VCu3SSe3 (R3m)
functional: TASK
remark: doubtful
electron band mass: 1.97 m_e

TlAgSiSe4 (I-4)
functional: HSE06
calculated minimum direct band gap: 1.578 eV